Simulation summary

DFT-r2SCAN predicts that Ni3Sn [P63/mmc] has an energy of formation of -0.14 eV per atom. Experimentally, it has a formation enthalpy of -24.6 kcal/mol (MgCd3 type, 298 K).
DSH gives trigonal gadolinium indate [P-3m1] (SL with (m, n) = (2, 2)) a largest spin moment on one atom of 6.923 μB.